{"formula": "a-InGaZnO₄ (cooling rate 270 K/ps)", "case": "O atom (bonded to 3 Ga; 2.22 Å from the defect) at an O vacancy holding one H (charge -1; as H on metal; the missing O was bonded to 2 In and 2 Ga; nearest metals Ga at 1.8 Å, Ga at 2.3 Å, In at 2.5 Å, Zn at 3.4 Å and In at 3.5 Å)", "xc": "r2SCAN", "remark": "such values missed their lab check; a learned potential made the glass; the structure isn't a minimum in HSE06; it may ionize in a larger cell; metals trap two of the electrons, and in HSE06 such forms are almost never as stable as charge +1; includes a lasting rearrangement of the glass", "NQCC C_Q for ¹⁷O [MHz]": 5.15, "EFG tensor asymmetry": 0.70}